* monoclinic nickel(II) tungstate (NiWO4) in P2/c, #13, antimony substitutional on nickel (Sb_Ni), substituted fraction x = 1/4: r2SCAN+rVV10 (remark: not the ground state; doubtful: it includes the strain energy of another functional's geometry) ΔE_sub 2.20 eV
* triclinic Ga8Te3Se4S in P1, #1, bromine substitutional on tellurium (Br_Te) (site 1 of 3), substituted fraction x = 1/6: SevenNet-l3i5+D3(BJ) (machine-learned potential) ΔE_sub -0.51 eV
* monoclinic PdTe5 in P2/m, #10, indium substitutional on palladium (In_Pd), substituted fraction x = 1/4: HSE ΔE_sub 0.73 eV
* tetragonal In4La5Sr in P4/mmm, #123, gallium substitutional on indium (Ga_In) (site 2 of 2), substituted fraction x = 1/16: AM05 (remark: doubtful: it includes the strain energy of another functional's geometry) ΔE_sub 0.02 eV
* rhombohedral Pd6Ca2Si in R-3m, #166, tin substitutional on silicon (Sn_Si), substituted fraction x = 1/4: GGA-PBEsol ΔE_sub 1.63 eV
* cubic MgSr3O in Pm-3m, #221, boron substitutional on oxygen (B_O), substituted fraction x = 1/8: DFT-LDA (remark: doubtful: it includes the strain energy of another functional's geometry) ΔE_sub 8.78 eV
* orthorhombic SbAsS3 in Pnma, #62, bromine substitutional on sulfur (Br_S) (2-fold site), substituted fraction x = 1/24: r2SCAN+D3(BJ) (remark: doubtful) ΔE_sub 0.13 eV
* orpiment (diarsenic trisulfide) in P21/c, #14, cadmium substitutional on arsenic (Cd_As) (site 2 of 2), substituted fraction x = 1/16: MACE-MPA-0+D3(BJ) (machine-learned potential) ΔE_sub -0.03 eV
* monoclinic aluminum orthovanadate (AlVO4) in P2/c, #13, magnesium substitutional on aluminum (Mg_Al), substituted fraction x = 1/4: HSE ΔE_sub 2.95 eV
* cubic AgSrBaSb in F-43m, #216, bismuth substitutional on antimony (Bi_Sb), substituted fraction x = 1/8: TM ΔE_sub 0.27 eV
* LiCd2GaSe4 in I-4, Zn substituting for Li, 1 in 4: MACE-MPA-0 (machine-learned potential) ΔE_sub 1.28 eV
* tetragonal PtLa2N2 in I4/mmm, #139, carbon substitutional on nitrogen (C_N), substituted fraction x = 1/10: BLYP (remark: doubtful: it includes the strain energy of another functional's geometry) ΔE_sub 2.43 eV
* monoclinic AlGa6Sb7 in Cm, #8, lead substitutional on gallium (Pb_Ga) (site 2 of 6), substituted fraction x = 1/18: GGA-PBEsol (remark: doubtful) ΔE_sub 1.03 eV
* hexagonal titanium(IV) telluride (TiTe2) in P63mc, #186, sulfur substitutional on tellurium (S_Te) (site 1 of 2), substituted fraction x = 1/16: DFT-LDA ΔE_sub -1.13 eV
* trigonal Zn7MgS5Se3 in P3m1, #156, tellurium substitutional on sulfur (Te_S) (site 5 of 5), substituted fraction x = 1/15: GGA-PBEsol ΔE_sub 1.07 eV
* rhombohedral indium gallium zinc oxide (InGaZnO4) in R3m, #160, bismuth substitutional on indium (Bi_In), substituted fraction x = 1/4: GGA-PBEsol ΔE_sub 1.59 eV
* chalcopyrite magnesium silicon diphosphide, niobium substitutional on silicon (Nb_Si), substituted fraction x = 1/10: HSE (remark: doubtful: it includes the strain energy of another functional's geometry) ΔE_sub 0.85 eV
* trigonal Zr2N2Te in P-3m1, #164, hafnium substitutional on zirconium (Hf_Zr), substituted fraction x = 1/12: r²SCAN ΔE_sub 0.05 eV
* cubic In7Pd3 in Im-3m, #229, magnesium substitutional on palladium (Mg_Pd), substituted fraction x = 1/12: HSE ΔE_sub 1.96 eV
* hexagonal Ti3Se4 in P63/m, #176, rhodium substitutional on titanium (Rh_Ti), substituted fraction x = 1/12: vdW-DF2 (remark: doubtful: it includes the strain energy of another functional's geometry) ΔE_sub 2.15 eV
* trigonal VMo2Se2Te4 in P3m1, #156, bismuth substitutional on selenium (Bi_Se) (site 1 of 2), substituted fraction x = 1/8: r²SCAN (remark: doubtful: it includes the strain energy of another functional's geometry) ΔE_sub 1.70 eV
* orthorhombic Pd2Ta in Immm, #71, chromium substitutional on palladium (Cr_Pd), substituted fraction x = 1/18: r²SCAN (remark: doubtful) ΔE_sub 1.43 eV
* monoclinic SnNi6Se2 in Cm, #8, bismuth substitutional on tin (Bi_Sn), substituted fraction x = 1/4: GGA-PBEsol ΔE_sub 1.54 eV
* chalcopyrite CdGeP2 in I-42d, Ca substituting for Cd, 1 in 8: GGA-PBEsol (remark: doubtful: it includes the strain energy of another functional's geometry) ΔE_sub -1.05 eV
* tetragonal Ga3In2N5 in I-4m2, #119, oxygen substitutional on nitrogen (O_N) (site 2 of 3), substituted fraction x = 1/25: r2SCAN+rVV10 ΔE_sub -1.80 eV
* tetragonal NiRu2Sc3 in P4/mmm, #123, zinc substitutional on nickel (Zn_Ni), substituted fraction x = 1/4: GGA-PBEsol ΔE_sub 0.30 eV
* monoclinic Zn9Ca2Sr in C2/m, #12, magnesium substitutional on zinc (Mg_Zn) (site 3 of 3), substituted fraction x = 1/27: r²SCAN ΔE_sub 0.32 eV
* tetragonal Pt6CrY in P4/mmm, #123, gold substitutional on platinum (Au_Pt) (next to 8 Pt and 4 Y), substituted fraction x = 1/24: GGA-PBEsol ΔE_sub 0.38 eV
* tetragonal Hg4S2SeTe in I-42m, #121, arsenic substitutional on tellurium (As_Te), substituted fraction x = 1/4: r²SCAN ΔE_sub 1.02 eV
* cubic HgNaRb2F6 in Fm-3m, #225, cadmium substitutional on mercury (Cd_Hg), substituted fraction x = 1/4: MACE-MPA-0 (machine-learned potential) ΔE_sub -2.20 eV
* MgSnIn4S8 in R3m, Hg substituting for In (6-fold site), 1 in 8: GGA-PBEsol ΔE_sub 1.01 eV
* trigonal Bi2SrO6 in P-31m, #162, barium substitutional on strontium (Ba_Sr), substituted fraction x = 1/6: MACE-MPA-0 (machine-learned potential) ΔE_sub 0.19 eV